BaRh2Zn2 (space group I4/mmm), (100) surface, 4.5 Å film by PBEsol => WF 3.54 eV
CaRuIrSi2 (space group I-4m2), neutral Ca vacancy, 25-atom cell by r2SCAN => average DOS within approximately ±0.4 eV of the Fermi level 0.384 states/eV per atom
Fe₅Pt₂Pd₂Ni (space group P4mm, tetragonal), (110) facet, 3.7 Å film by HSE12 => computed energy band gap 0.00 eV
NbWMo, (110)-oriented film, about 8 Å thick ({10-10} on the underlying hexagonal axes), with Al for the outermost W by r2SCAN => average DOS within approximately ±0.2 eV of the Fermi level 0.806 states/eV per atom
SnGeSi₄ (space group I4̄m2, tetragonal) by r2SCAN => a-axis lattice constant 3.995 Å, unit-cell parameter c 17.08 Å
BaSrBiAt (space group R3m, rhombohedral), (112̄0) facet, 5.0 Å film by PBEsol => CBM depth below vacuum 2.57 eV
Hf₂MoSi₂ (space group P4/mbm, tetragonal) by PBEsol => elastic stiffness coefficient c33 274.2 GPa, elastic stiffness coefficient c44 146.8 GPa, maximum phonon frequency at Γ (simulation cell) 464.9 cm⁻¹, ν (Hill average) 0.231, polycrystalline longitudinal elastic wave velocity v_l 5.767 km s⁻¹, S-wave velocity of the polycrystalline material 3.409 km s⁻¹
PdZrWSe₆ (space group Cm, monoclinic) by HSE06+D3(BJ) (remark: doubtful: it includes the strain energy of another functional's geometry) => E_f -0.71 eV per atom
ZrNb₃C₄ (space group R3̄m, rhombohedral), substitutional B on the C site (next to 3 Nb and 3 Zr), 1 in 16 by r2SCAN => a-axis lattice constant 3.210 Å, unit-cell parameter c 31.53 Å, avg. dopant–NN distance (6 neighbors) 2.309 Å, lattice volume change on a per-atom basis 0.588 %
NaCl-type CoC by MS-B86bl => volume per atom 7.9 A^3/atom
Ca₃Ag₂ (space group P4/mbm, tetragonal), (100) facet, 8.0 Å film by HSE06 (remark: doubtful: it includes the strain energy of another functional's geometry) => surface energy 0.65 J m-2
Sc₃Pd₂Cu (space group P3̄m1, trigonal) by HSE06 => average DOS within approximately ±0.4 eV of the Fermi level 0.528 states/eV per atom
Mg₂ScSn (space group P4/mmm, tetragonal) by HSE06 => average DOS within approximately ±0.4 eV of the Fermi level 0.282 states/eV per atom
Cs₂HgF₅ (space group P4/mmm, tetragonal) by r2SCAN => average DOS within approximately ±0.4 eV of the Fermi level 0.439 states/eV per atom
RhCo₂Ni₃Al₆ (space group Amm2, orthorhombic), substitutional Pd on the Co site (site 2 of 2), 1 in 4 by HSE06 => average DOS within approximately ±0.4 eV of the Fermi level 0.224 states/eV per atom, spin polarization ratio near the Fermi energy 7.14 %, largest local magnetic moment (spin contribution) 1.518 μ_B
NbW (space group P4/nmm), (001) surface, 19.4 Å film by r2SCAN+SOC => surface energy 3.02 J m-2